At the rev-vdW-DF2 level, Ga in place of one Si atom 2.5 Å below the Ni/Si-terminated NiSi(111) surface (axes b < a < c) (remark: this method missed its lab check on pure metals) shows a substitutional incorporation energy (Ga source: gaseous GaH₃ minus 3/2 H₂, Si sink: crystalline Si) of -1.15 eV and a seg. energy (ref. like site at depth 4.9 Å, negative favors this site) of 0.09 eV.
At the RPBE on rescaled rev-vdW-DF2 geometries level, S in place of one Al atom 2.3 Å below the Al-terminated θ-CuAl2(001) surface (S relaxes off the site) (remark: the same calculation in rev-vdW-DF2 missed its lab check on pure metals; metastable, as the impurity lies over 1 eV lower away from the site) shows a S-for-Al substitutional energy with μ(S) = E(H₂S, gas) − E(H₂, gas) and μ(Al) = E(solid Al) per atom of 1.06 eV and a seg. energy (ref. like site at depth 4.7 Å, negative favors this site) of 0.05 eV.
At the rev-vdW-DF2 level, P in place of one Ti atom 1.8 Å below the Si-terminated C54-TiSi2(111) surface (axes a < b < c, P relaxes off the site) (remark: this method missed its lab check on pure metals; the clean surface is partly reconstructed; metastable, as the impurity lies lower away from the site) shows a substitutional incorporation energy (P source: gaseous PH₃ minus 3/2 H₂, Ti sink: crystalline Ti) of 2.80 eV and a seg. energy (ref. like site at depth 4.7 Å, negative favors this site) of -0.78 eV.
According to r²SCAN+rVV10 on rescaled rev-vdW-DF2 geometries, indium substituting for a single rhodium atom 0.8 Å beneath the silicon-terminated (011) surface of RhSi in the MnP structure (In relaxes to an off-site position, axes chosen so that b < a < c) (remark: the same calculation in rev-vdW-DF2 missed its lab check on pure metals) has a substitutional incorporation energy (In source: gaseous InH₃ minus 3/2 H₂, Rh sink: crystalline Rh) of -0.45 eV.
At the BEEF-vdW on rescaled rev-vdW-DF2 geometries level, substitutional Si at the Al site 4.1 Å below the Al/Co-terminated CoAl(110) surface (remark: the same calculation in rev-vdW-DF2 missed its lab check on pure metals) shows a Si-for-Al substitution energy vs. solid silicon and aluminum of -0.02 eV.
At the rev-vdW-DF2 level, substitutional Ge on one Si site 4.4 Å below the Si-terminated (112) surface of tetragonal WSi₂ (remark: this method missed its lab check on pure metals) shows a Ge-for-Si substitution energy vs. solid germanium and silicon of 0.65 eV.
At the rev-vdW-DF2 level, a substitutional Si impurity at a lattice site 3.6 Å beneath the (100) surface of Cu (remark: this method missed its lab check on pure metals) shows a Si-for-Cu substitution energy vs. solid silicon and copper of -0.26 eV and a seg. energy (ref. like site at depth 5.4 Å, negative favors this site) of 0.01 eV.
According to r²SCAN+rVV10 on rescaled rev-vdW-DF2 geometries, Ti-substituted hexagonal MoSi₂(10-11) (one Mo site, 1.2 Å below the Si-terminated surface) (remark: the same calculation in rev-vdW-DF2 missed its lab check on pure metals) has a Ti-for-Mo substitution energy vs. solid titanium and molybdenum of -0.20 eV and a seg. energy (ref. like site at depth 4.6 Å, negative favors this site) of 0.07 eV.
At the r²SCAN+rVV10 on rescaled rev-vdW-DF2 geometries level, the CoSi(100) slab with one Ga atom substituted at the Si site 0.6 Å below its Co/Si-terminated surface (remark: the same calculation in rev-vdW-DF2 missed its lab check on pure metals; the slab may have a lower magnetic state; the clean slab may be magnetic) shows a substitutional incorporation energy (Ga source: gaseous GaH₃ minus 3/2 H₂, Si sink: crystalline Si) of -1.01 eV.
At the rev-vdW-DF2 level, one Pt atom in Al(111) (substitutional site, top surface layer) (remark: this method missed its lab check on pure metals) shows a Pt-for-Al substitution energy vs. solid platinum and aluminum of -1.75 eV.
According to rev-vdW-DF2, a substitutional O impurity at a lattice site 1.8 Å beneath the (100) surface of Rh (relaxed O position: off-site) (remark: this method missed its lab check on pure metals; metastable, as the impurity lies over 1 eV lower away from the site) has an O-for-Rh substitutional energy with μ(O) = E(H₂O, gas) − E(H₂, gas) and μ(Rh) = E(solid Rh) per atom of 3.72 eV and a seg. energy (ref. like site at depth 3.7 Å, negative favors this site) of 0.01 eV.
According to r²SCAN+rVV10 on rescaled rev-vdW-DF2 geometries, a single B-for-Si substitution 2.1 Å under the terminating Sc plane of ScSi(010) (axes c < a < b) (remark: the same calculation in rev-vdW-DF2 missed its lab check on pure metals; run without spin, though it may be magnetic) has a substitutional incorporation energy (B source: gaseous BH₃ minus 3/2 H₂, Si sink: crystalline Si) of -0.07 eV.